DFT results

formula & system & functional & Mo-F distance (reacting bond in the first reactant) [Å] & Mo-F Mayer bond order (reacting bond in the first reactant) & Hirshfeld charge on the Mo in the first reactant [e] & Si-H distance (reacting bond in the second reactant) [Å] & Si-H Mayer bond order (reacting bond in the second reactant) & Hirshfeld charge on the Si in the second reactant [e] \\
\hline
gas-phase reaction MoOF4 + SiH(NH2)3 → MoH(O)F3 + SiF(NH2)3 & second reactant: a molecular model of a hydride on nitride; surface modeled: silicon nitride & ωB97X-D3(BJ) & 1.84 & 0.90 & 1.13 & 1.49 & 0.95 & 0.42 \\